| crystal | space group | functional | E_form [eV atom⁻¹] |
|---|---|---|---|
| SrZnMn(PO4)2 | P-1 | r2SCAN+U | -2.64 |
| Mo2Tc2C3 | P6_3/mmc | DFT-r2SCAN | -0.10 |
| Ag7Nb8O24 | Pm | DFT-r2SCAN | -2.12 |
| BaCuInS3 | Cmcm | DFT-r2SCAN | -1.21 |
| BaSc4Ir3Cu | P4/nmm | DFT-r2SCAN | -0.74 |
| W7Rh2Al | P4/mmm | DFT-r2SCAN | -0.12 |
| KLa4AsTe4 | R-3m | DFT-r2SCAN | -1.82 |
| CaDyScO4 | Pnma | DFT-r2SCAN | -3.68 |
| Ca5Ta4O15 | P321 | DFT-r2SCAN | -3.31 |
| Hf3OsSi3 | Cmcm | DFT-r2SCAN | -0.85 |
| Tc3Ge5 | Pnna | DFT-r2SCAN | -0.20 |
| Ta2RuOs | Fm-3m | r2SCAN+rVV10 | -0.32 |